DFT results

We ran r2SCAN on a Ga atom (neighbours O at 1.84, 1.85, 1.85 and 1.91 Å; nearest metal Ga at 2.91 Å; 6.9 Å from the defect) at an O vacancy holding one H (charge 0; as H on metal; the missing O was bonded to 3 Ga; nearest metals Ga at 1.8 Å, Ga at 1.8 Å, Ga at 1.9 Å, Ga at 3.1 Å and Ga at 3.7 Å) in amorphous Ga2O3 (remark: not checked against measurements; a learned potential made the glass; this method's Ga and In couplings were 30 to 70% too small in two measured radicals; the isotropic part lacks core polarization; this form is never the stable one in HSE06) and found that its isotropic ⁶⁹Ga hyperfine coupling is 59.9 MHz, its principal ⁶⁹Ga hyperfine value (smallest in size) is 57.0 MHz, its principal ⁶⁹Ga hyperfine value (middle in size) is 57.2 MHz and its principal ⁶⁹Ga hyperfine value (largest in size) is 65.6 MHz.